Simulation summary

At the r2SCAN meta-GGA level, the (11-20) surface plane of tungsten diboride in #166 (6.0 Å film) shows a density of states within about 0.2 eV of the Fermi level of 0.357 states/eV per atom. According to DFT (PBEsol), a substitutional S impurity at the O site (S_O) (site 3 of 4) in K6CuSi2O8 in #2 (6.25% S) has a calculated gap between filled and empty levels of 0.420 eV.